According to r2SCAN meta-GGA, Co2NbB2 [#36] has a minimum B–B interatomic distance of 1.84 angstrom, a nearest-neighbour bond length d(Co–B) of 2.04 angstrom and a nearest-neighbour bond length d(Nb–B) of 2.47 angstrom.